Formula  Functional  Remark  Adsorption energy relative to the free atom (negative = bound) [eV]
single lead atom on the (110) face of copper  r2SCAN+rVV10  this method missed its lab check on metal adatoms  -3.993
isolated Co adatom on Ta(110) with 25% Ga in the top layer  r2SCAN+rVV10  this method missed its lab check on metal adatoms; the added element's arrangement is assumed  -4.581